Computed values

Calculations on a lattice Se atom given an initial recoil energy in WSe2 (tungsten(IV) selenide) (2H stacking, 3 W nearest neighbours, 0 K, 168-atom cell with r2SCAN+rVV10 lattice parameters, initial velocity roughly 3° from [11-20], at 47° to a bond, line of flight passing 0.2 Å from the Se atom 3.3 Å ahead, individual trajectory for a 29.7 eV recoil) with r2SCAN molecular dynamics yield a time to peak potential energy of 156.0 fs, a PKA displacement magnitude Δr at maximum E_pot of 2.62 Å, a minimum Se–Se pair separation r_min attained in the simulation box of 1.67 Å, a d_min(Se–W) reached in the cell of 1.98 Å and a minimum W–W pair separation r_min attained in the simulation box of 2.77 Å.
Calculations on a lattice W atom given an initial recoil energy in WS2 (tungsten(IV) sulfide) (2H polytype, 6-fold S-coordinated, 150-atom supercell at 0 K, r2SCAN+rVV10 lattice constants, recoil along [1 -0.71 -0.29 -0.73], 24° from the nearest bond direction, impact parameter 1.0 Å to the S atom 2.2 Å ahead, single trajectory at a 18.8 eV recoil) with r2SCAN molecular dynamics yield a time to peak potential energy of 184.2 fs, a PKA displacement magnitude Δr at maximum E_pot of 3.29 Å, a minimum S–S pair separation r_min attained in the simulation box of 2.21 Å, a d_min(S–W) reached in the cell of 1.87 Å and a minimum W–W pair separation r_min attained in the simulation box of 2.36 Å.
With r2SCAN molecular dynamics, we obtain for a recoiling As atom in InGaAs2 (CuAu-ordered zinc blende structure, bonded to 2 Ga and 2 In, 144-atom cell at 0 K, kicked along [1 -0.47 -0.69], 56° from pointing at a bonded neighbour, on a line that passes 1.2 Å from the In atom 4.8 Å ahead, one trajectory after a recoil of 13.1 eV) a time to peak potential energy of 151.2 fs, a PKA displacement magnitude Δr at maximum E_pot of 4.68 Å, a minimum As–As pair separation r_min attained in the simulation box of 2.14 Å, a d_min(As–Ga) reached in the cell of 2.20 Å, a d_min(As–In) reached in the cell of 2.26 Å and a minimum Ga–Ga pair separation r_min attained in the simulation box of 3.52 Å.
With r2SCAN molecular dynamics, we obtain for a lattice S atom given an initial recoil energy in MoS2 (molybdenum(IV) sulfide) (2H polytype, 3 Mo bonds, 150-atom cell, 0 K, lattice relaxed with r2SCAN+rVV10, recoil direction [0.7 0.3 -1 0.48], 31° from a bond, straight path passing 0.8 Å from the S atom 4.4 Å ahead, single trajectory, initial kinetic energy 51.4 eV) a time to peak potential energy of 75.7 fs, a PKA displacement magnitude Δr at maximum E_pot of 6.03 Å, a minimum Mo–Mo pair separation r_min attained in the simulation box of 2.15 Å, a d_min(Mo–S) reached in the cell of 1.52 Å and a minimum S–S pair separation r_min attained in the simulation box of 1.63 Å.